Within r2SCAN+rVV10, an initially clean α-Al$_{2}$O$_{3}$(0001) slab in which 2.9 oxygen atoms per nm² have each been exchanged for 2 Cl (1.37 nm² cell) (remark: a rebuilt layer, which a real surface needn't reach; from a provisional projection) is found to have a mean Cl-Al ICOHP (added Cl bonded to 1 Al) of -7.91 eV and a mean Cl-Al bond order ICOBI (added Cl bonded to 1 Al) of 0.95. An O atom (bonded to 4 Ga; 2.47 Å from the defect) at an O vacancy with one H 2.9 Å away (charge -1; as H on metal; the missing O was bonded to 3 Ga; the metals nearest to the vacant site are Ga at 1.3 Å, Ga at 1.6 Å, Ga at 2.6 Å, Ga at 3.5 Å and Ga at 3.5 Å) in amorphous Ga$_{2}$O$_{3}$ was studied in HSE06 on r2SCAN geometries (remark: such values missed their lab check; a learned potential made the glass; metals trap two of the electrons), where its quadrupole coupling C_Q of ¹⁷O equals -1.82 MHz.